When Y on Al's site next to interstitial O in α-Al2O3 (space group R-3c) (in its lowest form at each charge) is calculated with DFT-r2SCAN (remark: the supercell may bias an open shell's anisotropy; not checked against measurements), the strain derivative of the defect formation energy, dE_f/dε, for biaxial tension in the (001) plane, q = +2, EF at the VBM is -574 meV/%, the dE_f/dε for uniaxial stress ∥ [100] (ε > 0 in tension, q = +2, EF = E_VBM, min. over orientations) is -266 meV/% and the max ∂E_form/∂ε for [100] uniaxial stress, tension positive, maximum taken over orientations, charge state q = +2, εF = VBM is -163 meV/%.
When a Ti substitutional on Mg adjacent to an O vacancy (Ti_{Mg}–V_{O}) in MgO (magnesium monoxide) (space group Fm-3m, cubic) (most stable geometry for each charge state) is calculated with DFT-HSE06 (remark: the supercell may bias an open shell's anisotropy; not checked against measurements), the (dE_f/dε_∥)_min over orientations, (001) biaxial strain, tension positive, q = 0 is -78 meV/%, the (dE_f/dε_∥)_max over orientations, (001) biaxial strain, tension positive, q = 0 is -55 meV/%, the minimum ∂E_form/∂ε over orientations, uniaxial tension along [110] with lateral relaxation, charge state 0 is -37 meV/% and the maximum ∂E_form/∂ε over orientations, uniaxial tension along [110] with lateral relaxation, charge state 0 is -26 meV/%.
We ran DFT-r2SCAN on a N substitutional on O adjacent to a Ta substitutional on Zr (N_{O}–Ta_{Zr}) in monoclinic zirconium oxide (most stable geometry for each charge state) (remark: the supercell may bias an open shell's anisotropy; not checked against measurements) and found that its strain derivative of the defect formation energy, dE_f/dε, for biaxial tension in the (001) plane, q = -1, EF at the VBM is 14 meV/% and its strain derivative of the defect formation energy under uniaxial tension along [100], charge state -1, Fermi level at the VBM is -42 meV/%.
We ran DFT-r2SCAN on Ca on Y's site next to Hf on Y's site in cubic Y2O3 (space group Ia-3) (in its lowest form at each charge) (remark: the supercell may bias an open shell's anisotropy; unreliable, as a carrier is only weakly bound; not checked against measurements) and found that its biaxial strain coefficient of the defect formation energy ((001) plane, tensile positive), lowest value over all orientations, charge state -1, Fermi energy at the valence-band edge is 24 meV/%, its largest (most positive) strain derivative of the formation energy among defect orientations, (001) biaxial tension, charge state -1, Fermi level at the valence band maximum is 35 meV/%, its dE_f/dε for uniaxial stress ∥ [110] (ε > 0 in tension, q = -1, EF = E_VBM, min. over orientations) is -3 meV/% and its max ∂E_form/∂ε for [110] uniaxial stress, tension positive, maximum taken over orientations, charge state q = -1, εF = VBM is 27 meV/%.
We ran DD-r2SCAN on a Ca substitutional on Ga adjacent to a Sn substitutional on Ga (Ca_{Ga}–Sn_{Ga}) in monoclinic gallia (most stable geometry for each charge state) (remark: the supercell may bias an open shell's anisotropy; not checked against measurements) and found that its strain derivative of the defect formation energy, dE_f/dε, for biaxial tension in the (001) plane, q = +1, EF at the VBM is -335 meV/% and its strain derivative of the defect formation energy under uniaxial tension along [100], charge state +1, Fermi level at the VBM is -68 meV/%.
When a Sc substitutional on Hf adjacent to a Si substitutional on Hf (Sc_{Hf}–Si_{Hf}) in ferroelectric orthorhombic hafnium dioxide (most stable geometry for each charge state) is calculated with DFT-r2SCAN (remark: the supercell may bias an open shell's anisotropy; not checked against measurements), the strain derivative of the defect formation energy, dE_f/dε, for biaxial tension in the (001) plane, q = -2, EF at the VBM is -88 meV/% and the strain derivative of the defect formation energy under uniaxial tension along [100], charge state -2, Fermi level at the VBM is 14 meV/%.